Computed values

We ran r²SCAN+rVV10 on the ligand transfer F* + AlCl(CH3)2 → Cl* + AlF(CH3)2, which hands Cl to a top In atom (originally bonded to 6 F; already with 1 Cl in place of as many F) on InF₃(011̄2) slab (simulation cell with a 1.17 nm² cross-section parallel to the surface) (remark: other bonds change too) and found that its length of the newly formed Cl-In bond in the product is 2.46 Å.